Simulation summary

compound; symmetry; system; functional; result
Ac3BiTe6; R-3c; -; r²SCAN+rVV10; "density 7.57 g/cm3; decomposition energy (negative if stable) 88 meV/atom; atomization energy per atom 4.34 eV/atom"
hexagonal OsIr; P-6m2, No. 187; without spin polarization; r²SCAN; formation energy per atom 0.03 eV/atom